Simulation summary

Calculations on Co4Si3 (No. 11) with DFT-r2SCAN yield a maximum magnetic moment on an individual atom of 1.15 μB, a magnetization of 0.47 T, an unsigned degree of spin polarisation at EF of 37 % and an energy gain of the FM state over the most stable alternative spin configuration of 10 meV per magnetic atom.
With r2SCAN+rVV10, we obtain for ZnHfRuO6 (No. 60) a maximum magnetic moment on an individual atom of 1.06 μB, a magnetization of 0.23 T, an unsigned degree of spin polarisation at EF of 100 % and an energy gain of the FM state over the most stable alternative spin configuration of 4 meV per magnetic atom.
Calculations on Fe4GeSi3 (R3) with DFT-r2SCAN yield a maximum magnetic moment on an individual atom of 1.67 μB, a magnetization of 0.00 T, an unsigned degree of spin polarisation at EF of 0.00 % and an energy gain of the FM state over the most stable alternative spin configuration of -10 meV per magnetic atom.
Calculations on HfPtAl (F-43m) with DFT-r2SCAN yield a maximum magnetic moment on an individual atom of 0.26 μB, a magnetization of 0.20 T and an unsigned degree of spin polarisation at EF of 94 %.
Calculations on Ge3MoN4 (R-3m) with DFT-r2SCAN yield a maximum magnetic moment on an individual atom of 0.56 μB, a magnetization of 0.00 T, an unsigned degree of spin polarisation at EF of 0.00 % and an energy gain of the FM state over the most stable alternative spin configuration of -6 meV per magnetic atom.
Calculations on CuFeSi2N4 (Pc) with r2SCAN+rVV10 yield a maximum magnetic moment on an individual atom of 3.55 μB, a magnetization of 0.00 T and an energy gain of the FM state over the most stable alternative spin configuration of -11 meV per magnetic atom.
Calculations on Mn3Ni24Sn5 (Pm-3m) with DFT-r2SCAN yield a maximum magnetic moment on an individual atom of 3.69 μB, a magnetization of 0.61 T, an unsigned degree of spin polarisation at EF of 41 % and an energy gain of the FM state over the most stable alternative spin configuration of 172 meV per magnetic atom.
Calculations on TiTcO4 (No. 109) with DFT-r2SCAN yield a maximum magnetic moment on an individual atom of 1.58 μB, a magnetization of 0.00 T and an energy gain of the FM state over the most stable alternative spin configuration of -99 meV per magnetic atom.